r²SCAN run on rhombohedral TiTaC₂ (R3̄m, #166) finished: near-Fermi-level density of states (DOS, window half-width ≈ 0.2 eV) = 0.289 states/eV per atom, mean carrier speed at the Fermi energy = 7.035 10⁵ m/s
GGA-PBEsol run on monoclinic Hf₂V₂Si₃Ge (Pm, #6), lattice parameters set to Ti₂V₂Si₃Ge values finished: near-Fermi-level density of states (DOS, window half-width ≈ 0.2 eV) = 0.525 states/eV per atom